Computed values

Q: What does r2SCAN+rVV10//PBE0-D3(BJ) give for the gas-phase reaction Nb2F10 → 2 NbF5 (remark: not checked against measurements)?
A: The enthalpy of dissociation at 298 K is 94.9 kJ/mol.

Task: estimate the r2SCAN + T-matrix and Boltzmann transport result for Mg_B in zinc-blende boron phosphide [F-43m, No. 216] (charge -1, no free-carrier scattering, 1e20 defects/cm³) (remark: this method missed its lab check on dopants that give free carriers).
Answer: mean defect-induced phonon scattering rate at 1.5 THz 0.15 ns⁻¹, mean defect-induced phonon scattering rate at 2 THz 0.50 ns⁻¹, mean defect-induced phonon scattering rate at 3 THz 3.7 ns⁻¹, mean defect-induced phonon scattering rate at 4 THz 88 ns⁻¹, mean defect-induced phonon scattering rate at 6 THz 96 ns⁻¹ and mean defect-induced phonon scattering rate at 8 THz 160 ns⁻¹

Task: estimate the DFT-HSE06 result for Ge_Si in beta-silicon nitride (charge -1, spin 1/2, about Cs symmetry, nucleus: Si with 4 N at 1.73 to 1.74 Å, 4.51 Å from the atom with the most spin) (remark: this charge is never the stable one; the isotropic part lacks core polarization).
Answer: Si-29 contact hyperfine constant -19.1 MHz and anisotropic part b of the silicon-29 hyperfine interaction (where A∥ = a + 2b) -0.91 MHz

Task: estimate the HSE06 (partly with r2SCAN force constants) + T-matrix and Boltzmann transport result for N_Si in c-silicon (charge -1, N relaxed off the site, no free-carrier scattering, 1e20 defects/cm³) (remark: the same calculation in r2SCAN missed its lab check on dopants that give free carriers; from a small supercell, whose images affect the defect strongly).
Answer: mode-averaged phonon-defect scattering rate at 1 THz with only the interatomic force constants (IFCs) perturbed 0.41 ns⁻¹, mode-averaged phonon-defect scattering rate at 1.5 THz with only the interatomic force constants (IFCs) perturbed 2.9 ns⁻¹, mode-averaged phonon-defect scattering rate at 2 THz with only the interatomic force constants (IFCs) perturbed 16 ns⁻¹, mode-averaged phonon-defect scattering rate at 3 THz with only the interatomic force constants (IFCs) perturbed 230 ns⁻¹, mode-averaged phonon-defect scattering rate at 4 THz with only the interatomic force constants (IFCs) perturbed 88 ns⁻¹ and mode-averaged phonon-defect scattering rate at 6 THz with only the interatomic force constants (IFCs) perturbed 130 ns⁻¹

Task: estimate the r2SCAN+rVV10 result for a SrRuO3/t-BaTiO3 (P4mm)/SrRuO3 (001) junction with SrO-terminated electrodes at zero bias (short circuit) (9 cation planes thick, ending in TiO2, cubic perovskite SrRuO3 strained to fit the film, abrupt single-domain model) (remark: not checked against measurements).
Answer: minimum in-plane principal strain applied to the electrode to match the film (positive for tension) 1.2 % and first principal strain ε_1 of the electrode lattice-matched to the film (tension positive) 1.2 %

Task: estimate the optB88-vdW//rev-vdW-DF2 result for the elementary step CH2CH2CHC* + * → CHCH2CHC* + H* on Rh(211) (remark: not checked against measurements).
Answer: reaction energy at infinite separation of the adsorbed species -0.12 eV

Task: estimate the r2SCAN+rVV10 result for a surface Ru atom (bonded to 9 Ru, and to O and C of the adsorbate; level with the adsorbate-free surface's top heavy atom; one of 2 alike) beside the adsorbed product of the step W(CO)5* → W(CO)4* + CO* (earlier: W(CO)6 dissociates at its bond to CO) on bare Ru(0001) (coverage 0.99 per nm²) (remark: the product may have lower forms).
Answer: d_min(Ru–Ru) 2.59 Å, upper end of the Ru–Ru bond-length range 2.74 Å, substrate–adsorbate bond distance d(Ru–O) 2.19 Å and substrate–adsorbate bond distance d(Ru–C) 2.52 Å

Q: What does r2SCAN+rVV10 give for one H2 molecule in amorphous phase of SiO2 (at one cell's bottleneck, in a ring of 6 Si and 6 O atoms, centred 2.3 Å from the nearest atom of the undisturbed glass, closest contact H to O 2.42 Å) (remark: a learned potential made the glass)?
A: The length of the diffusive jump over the energy barrier is 4.4 Å, the maximum net displacement of a glass atom in the jump over the barrier is 0.1 Å, the E_TS − E(shallower site) for that single hop at coarser settings is 0.29 eV and the single-jump E_a from the more stable side (coarser settings) is 0.32 eV.

Task: estimate the PBEsol on HSE06 geometries result for As_Ga in wurtzite gallium nitride (charge +1, spin 1/2, about C3v symmetry, nucleus: Ga with 4 N at 1.93 to 1.99 Å, 5.17 Å from the atom with the most spin, mean of 3 alike) (remark: this charge is never the stable one; the isotropic part lacks core polarization).
Answer: isotropic hf interaction constant a of ⁶⁹Ga 37.2 MHz and b(⁶⁹Ga) (axial hf term, A∥ = a + 2b) 3.67 MHz

Q: What does LAK ΔSCF on r2SCAN geometries give for a Zn atom (with a share of the trapped electrons; neighbours O at 1.93, 2.08 and 2.14 Å; nearest metal Ga at 2.41 Å; 3.67 Å from the defect) at interstitial H (charge -1; as a hydroxyl; nearest metals Ga at 2.4 Å, Zn at 2.4 Å, Ga at 2.7 Å, Ga at 2.8 Å and Ga at 2.8 Å) in gallium zinc oxide (amorphous, 1 Ga per 1 Zn) (remark: not checked against measurements; a learned potential made the glass; metals trap two of the electrons, and in HSE06 such forms are almost never as stable as charge +1; includes a lasting rearrangement of the glass; without the cell's charged background, about 0.2 eV higher per unit of positive charge)?
A: The Zn 2p core-level shift (CLS) from the mean Zn binding energy in the pristine film is -0.48 eV.

Task: estimate the CCSD(T)//ωB97X-D3(BJ) result for the electron-induced fragmentation of gas-phase ZnI into I⁺, a neutral zinc atom and 2 outgoing electrons (remark: not checked against measurements).
Answer: reaction threshold energy from thermochemistry at 0 K 11.27 eV

Q: What does r2SCAN+rVV10 with PBEsol's Born charges and ε∞ give for anatase-structured TiO2 ((101) film at +2% biaxial strain, space group C2/m, the ideal anatase cell's axes, single domain at 0 K and fixed strain) (remark: this method missed its lab check)?
A: The effective out-of-plane k value over ±1 MV/cm is 46.4, the through-thickness polarization induced by a 1 MV/cm field is 4.02 μC cm⁻² and the energy-storage density W at 1 MV/cm normal to the film is 2.01 J/cm³.